Calculated properties

Ru Σ7 (0001) twist GB (hcp) with Zr, on the Ru site under the strongest compression, 1 solute/1.33 nm² / r2SCAN meta-GGA (remark: this method missed its lab check) / segregation energy from a substitutional site in bulk Ru (negative if bound): 0.01 eV
aluminum at the (0001)/(0001) ruthenium–titanium coincidence interface, solute on the most open Ru site, 1.01 nm² per solute atom, 16:13 surface-cell match, 13.9° rotation, Ti strain 2.2% and 2.2% / r2SCAN meta-GGA (remark: not checked against measurements; an idealized interface, with no sites tried inside the Ti) / segregation energy from a substitutional site in bulk Ru (negative if bound): -0.12 eV
S-doped Ru(0001)/bcc Ta(110) coincidence interface, areal solute density 1/0.76 nm⁻², commensurate 6:5 surface cells, θ = 19.5°, ε(Ta) = 0.2%, -1.8% / r2SCAN meta-GGA (remark: not checked against measurements; an idealized interface, with no sites tried inside the Ta) / segregation energy from a substitutional site in bulk Ru (negative if bound) (most stable site): -1.68 eV